* MgZnO2 (space group Pmc2_1, no. 26), N interstitial, ordered phase of the alloy: HSE distance from the N atom to its nearest neighbour, O (charge +3) 1.23 Å, distance from the N atom to its nearest neighbour, O (charge +1) 1.24 Å, distance from the N atom to its nearest neighbour, O (charge 0) 1.35 Å, distance from the N atom to its nearest neighbour, O (charge -1) 1.49 Å